Computed values

| Crystal | Space group | System | Method | Remark | b-axis lattice thermal conductivity κl at T = 300 K from Boltzmann transport theory in r2SCAN+U, with one element assigned a different mass [W m-1 K-1] | κL along c at 300 K (r2SCAN+U BTE, modified mass for one element) [W m-1 K-1] | r2SCAN+U mean phonon thermal conductivity κph from the Boltzmann transport equation for 20 nm grains at 300 K with the mass of one atomic species altered [W m-1 K-1] |
|---|---|---|---|---|---|---|---|
| MgNiO2 | R-3m | temperature: 300, grain: 20, mass of: Mg, mass: 58.7 | Boltzmann equation in r2SCAN+U, with Mg's mass set to 58.7 | without scattering by spins | 25.18 | 26.14 | 8.22 |